Calculated properties

Ge1 Pm1 S4 Tl1 [P2<sub>1</sub>/m]; r²SCAN+rVV10; hole effective mass along the b axis 0.47 m_e; valence-band hole effective mass at an angle of 13° to a 2.7 m_e; m<sub>h</sub> at 13° to the (001) plane normal 3.5 m_e
Li2ZnW2O8 [P-1]; DFT (r2SCAN); m<sub>h</sub>* at 7° from [111] 0.52 m_e; valence-band hole effective mass at an angle of 13° to a 1.6 m_e; m<sub>h</sub>* at 17° from [01−1] 42 m_e
Ba1 Ca1 Te4 [P4/nbm]; r²SCAN+rVV10; in-plane (ab) hole effective mass 0.27 m_e; c-axis hole mass m<sub>h</sub>,c 1.8 m_e
C<sub>16</sub>H<sub>36</sub>Ag<sub>2</sub>N<sub>4</sub>O<sub>5</sub> [C2]; r²SCAN+rVV10; hole effective mass along the b axis 2.3 m_e